Simulation summary

We ran PBEsol on CuScOS (P4/nmm, No. 129) and found that its energy of formation is -1.96 eV per atom.
We ran r2SCAN on NaIrS2 (P-3m1, No. 164) and found that its net moment is 0.00 μB per atom.
When KNa2PO4 (I-42m) is calculated with HSE06, the calculated least direct gap is 6.50 eV.
When Y2Ag2Au (I4/mmm, No. 139) is calculated with PBEsol, at 300 K with vibrations, the volume at 300 K with vibrations by PBEsol is 21.54 Å³ per atom.
When AcCrS3 (Imma) is calculated with HSE06, the calculated band gap is 1.48 eV.
When BiThO3(IO3) (Pca21, No. 29) is calculated with r²SCAN, of the electrons alone, at long wavelengths, the birefringence is 0.077 and the refractive index is 2.255.
As measured, InSeI (tetragonal, I41/a) has a density of 4.69 g/cm³ (experimental density, not X-ray). When InSeI (Pnnm) is calculated with HSE06+D3, the calculated least direct gap is 1.63 eV, the density is 5.39 g/cm³ and the energy above competing phases is 24 meV/atom.
When trirutile magnesium antimonate is calculated with r2SCAN, the hole mass in the heaviest direction is 1.94 mₑ, the holes' distance to the next band at their edge is 0.74 eV, the electrons' least distance to the next band, among the states near their edge is 1.97 eV, the holes' least distance to the next band, among the states near their edge is 0.35 eV, the distance from the electrons' edge to the other spin's is 0.00 eV and the distance from the holes' edge to the other spin's is 0.00 eV.
When Rb2Pd3Tl4 (R-3m, No. 166) is calculated with PBEsol, the volume is 26.0 Å³ per atom.
We ran r2SCAN on BaCdAs2O7 (P-1, No. 2) and found that its energy of formation is -1.87 eV per atom.
We ran r²SCAN+rVV10 on SnAsBr (P3m1, No. 156) and found that its net moment is 0.00 μB per atom.
We ran the Bethe-Salpeter equation (on r²SCAN's bands) on SnBrF (Pnma, No. 62) and found that its binding energy of the lowest singlet exciton by the Bethe-Salpeter equation is 0.342 eV, its height of the first bright exciton above the lowest singlet is 0.000 meV, its total oscillator strength of the first bright exciton is 0.55 per nm³ and its height of the lowest singlet exciton above the lowest triplet is 460.6 meV.